Computed values

We ran r2SCANh on W$_{7}$ULu$_{15}$SbO$_{48}$ (#1) and found that its magnetic moment is 0.0 μB per atom.
We ran r²SCAN on V$_{3}$C$_{2}$ (#167) and found that its magnetic moment is 0.0 μB per atom.
We ran r²SCAN on YB$_{2}$C (#55) and found that its magnetic moment is 0.0 μB per atom.
We ran r²SCAN on BaSc2TiRu2Ge (P4/nmm) and found that its magnetic moment is 0.0 μB per atom.
When Sc$_{7}$NaN$_{7}$ (#123) is calculated with PBEsol (remark: the magnetic order is undecided), the magnetic moment is 0.0 μB per atom.
When SnSc$_{3}$ (#194) is calculated with r²SCAN, the magnetic moment is 0.6 μB per atom.
We ran HSE06 on Ti$_{3}$Na$_{2}$O$_{7}$ (#11) and found that its magnetic moment is 0.0 μB per atom.
We ran PBEsol on Zr3Ta2Ga3C (P63/mcm) and found that its magnetic moment is 0.0 μB per atom.
When KNaC2 (Pnma) is calculated with r²SCAN, the magnetic moment is 0.0 μB per atom.
We ran r²SCAN on Pd$_{13}$Y$_{5}$ (#6) and found that its magnetic moment is 0.0 μB per atom.
When In2Ga4O9 (P63/mcm) is calculated with r²SCAN, the magnetic moment is 0.0 μB per atom.
When Sc17SnSe18S18 (P-1) is calculated with r²SCAN, the magnetic moment is 0.0 μB per atom.